HfNiSi4 in P2/c, monoclinic, fixed TiNiSi4 cell by PW91 → density of states within about 0.4 eV of the Fermi level 0.335 states/eV per atom
Hf3TiAl2C2 in P-3m1, trigonal by r²SCAN → density of states within about 0.4 eV of the Fermi level 0.310 states/eV per atom
Ag2Tl2AsCl in Pmn21, orthorhombic by RPBE → density of states within about 0.4 eV of the Fermi level 0.121 states/eV per atom
W2SeO9 in P4/mmm, tetragonal by LDA (remark: doubtful: the average over energy may be far from the value at the Fermi level itself, and can even change the other way) → density of states within about 0.4 eV of the Fermi level 0.338 states/eV per atom
TiNbCN in Cm, monoclinic, -1.5% equibiaxial strain in (001) by r²SCAN → density of states within about 0.4 eV of the Fermi level 0.320 states/eV per atom, energy relative to the unstrained cell 9.051 meV/atom, mean in-plane stress, positive in tension -9.232 GPa
WVSn2S8 in C2/m, monoclinic by LDA → density of states within about 0.4 eV of the Fermi level 0.478 states/eV per atom
ordered TiSi0.625Ge0.375 in P2/m, monoclinic, +1.5% equibiaxial strain in (001) by PBEsol → density of states within about 0.4 eV of the Fermi level 0.584 states/eV per atom, mean in-plane stress, positive in tension 2.107 GPa
NbWMoC3 in P3m1, trigonal by r²SCAN → density of states within about 0.4 eV of the Fermi level 0.360 states/eV per atom
Pd2NiB3 in Cmcm, orthorhombic, uniaxial strain ε = +2% along [010] by PBE → density of states within about 0.4 eV of the Fermi level 0.311 states/eV per atom
Hf4ZrW3C8 in Cm, monoclinic, -1.2% equibiaxial strain in (001) by PBEsol → density of states within about 0.4 eV of the Fermi level 0.259 states/eV per atom, energy relative to the unstrained cell 6.536 meV/atom, mean in-plane stress, positive in tension -7.623 GPa
ZnIn2P2I2 in R3m by r²SCAN → density of states within about 0.4 eV of the Fermi level 0.311 states/eV per atom
TiAl (titanium aluminide) in Pnma, orthorhombic by PBEsol → density of states within about 0.4 eV of the Fermi level 0.709 states/eV per atom
Hf5ZrN6 in P2/m, monoclinic, (001)-plane biaxial strain: +2%, cell clamped out of plane by PBE → density of states within about 0.4 eV of the Fermi level 0.296 states/eV per atom
WMo2N3 in P-3m1, trigonal by PBE → density of states within about 0.4 eV of the Fermi level 0.469 states/eV per atom
LiFe6P4 in P-6m2 by r²SCAN → density of states within about 0.4 eV of the Fermi level 0.644 states/eV per atom, spin polarisation near the Fermi level -39.88 %, largest spin moment on one atom 2.394 μB
Ta2NbC3 in P-6m2, -2% uniaxial strain along [0001] by r2SCAN+rVV10 → density of states within about 0.4 eV of the Fermi level 0.401 states/eV per atom
HfTa3Si4 in Pmma, orthorhombic, under 6 GPa by LDA (VWN) → density of states within about 0.4 eV of the Fermi level 0.409 states/eV per atom
MgSb2 in I4/mmm, tetragonal by LDA → density of states within about 0.4 eV of the Fermi level 0.503 states/eV per atom, energy relative to the P21/m structure 54.05 meV/atom
Si3C2Ge in P3m1 by PBE → density of states within about 0.4 eV of the Fermi level 0.191 states/eV per atom
Ga3B3N5As in P3m1, trigonal by r²SCAN → density of states within about 0.4 eV of the Fermi level 0.108 states/eV per atom
Co6HfZr2Si6 in C2/m, -1.5% uniaxial strain along [100] by LDA → density of states within about 0.4 eV of the Fermi level 0.566 states/eV per atom, energy relative to the unstrained cell 2.876 meV/atom, uniaxial stress, positive in tension -4.537 GPa
HfTaV4N6 in P3m1, trigonal by LAK → density of states within about 0.4 eV of the Fermi level 0.687 states/eV per atom
BaHfNi4Al6 in P6/mmm, hexagonal, uniaxial strain ε = -1% along [1-100] by LDA → density of states within about 0.4 eV of the Fermi level 0.578 states/eV per atom
MoAsI in Pnma, orthorhombic, -0.5% equibiaxial strain in (001) by optB88-vdW → density of states within about 0.4 eV of the Fermi level 0.591 states/eV per atom